Calculated properties

formula	space group	case	functional	remark	result	observed
OsCo	Pmma	(100) facet	DFT-r2SCAN	-	work function 5.3 eV	-
beta-osmium tetraphosphide	-	-	DFT-HSE06	-	calculated E_gap 2.0 eV	band gap = 0.6 eV (h, triclinic, powder, 450 to 500 K, thermal gap, twice the resistivity activation energy, resistivity vs temperature)
RhHfSi	Pnma	(112) facet	DFT-r2SCAN	-	work function 4.3 eV	-
GaIn₇La₂₄O₄₈	Cm	-	r²SCANh	-	calculated E_gap 4.2 eV	-
Zr₂Fe₂Ca₃SiO₁₂	I4₁/acd	-	r²SCANh	-	r²SCANh bandgap Eg 3.81 eV; difference between the direct and fundamental band gaps (r2SCANh) 0.00 eV	-
MgGeSb2	I-42d	-	DFT-HSE06	-	calculated E_gap 1.0 eV	-
WV₃Sb₄O₂₀	P2	-	r²SCAN+rVV10	-	calculated density 5.52 g/cm3; energy relative to competing phases 189 meV/atom; energy of cohesion 5.08 eV atom⁻¹; DOS at EF 0.11 per eV per atom	-
Sr2Ag2Sn	C2/c	compare: mixture	RPBE	-	volume calculated with the RPBE functional 29.92 A^3/atom; energy of formation E_f at the RPBE level -0.436 eV atom⁻¹	-
Ga₂AuAgTe₂Se₂	C2	-	r²SCAN+rVV10	-	net magnetization 0.0 μB per atom	-
GaMg₂AgTe₄	I4̄2m	-	GLLB-SC	-	calculated Eg (GLLB-SC) 2.32 eV	-
SrCu6Ga6	Immm	-	DFT-r2SCAN	-	net magnetization 0.0 μB per atom	-
Mg2SnSiAs4	I-4	-	r²SCAN+rVV10	-	shallow-donor binding energy in the hydrogenic effective-mass approximation 17.0 meV; hydrogenic donor radius 36.7 Å; effective static dielectric constant seen by a point charge 11.5	-
Sb₂O₂S	Pnnm	-	DFT-HSE06	-	volume per atom 17 A^3/atom	-
Pd₅Rh	P4/mmm	-	r²SCAN+rVV10	-	formation enthalpy 0.0 eV atom⁻¹	-
AlFeSi	I4mm	(100) facet	DFT-r2SCAN	on (100), N next to Al, H to Fe	NH₃ dissociation barrier starting from the gas-phase molecule at the r2SCAN level 0.05 eV; r2SCAN NH₃* dissociation barrier 0.92 eV; energy of the NH₃ dissociation transition state with the r2SCAN functional 0.054 eV	-
Y3SnTe2	C2/c	neutral Te vacancy, Te-rich	r²SCAN+rVV10	-	formation energy 4.4 eV	-